With r2SCAN+rVV10, we obtain for GeF4 (space group I4_1/amd) a crystallographic density D_x of 3.25 g/cm³ and an E_coh of 4.02 eV/atom. As measured, GeF4 (I-43m) has a density of 3.148 g/cm³ (solid).

With r²SCAN, we obtain for Ti2N2S (space group P6_3/mmc) a magnetic moment of 0.00 μB/atom.

With r²SCAN, we obtain for FeMnNa2P2 (space group P-4m2) a formation energy of -0.55 eV/atom.

Calculations on CaSrAs (space group I4/mmm) with r2SCAN+rVV10 yield a volume of 29.6 Å^3/atom.